First-principles data

[r²SCAN] AuInSn2 in P4mm (remark: doubtful): avg. Fermi velocity vF = 9.000 10⁵ m/s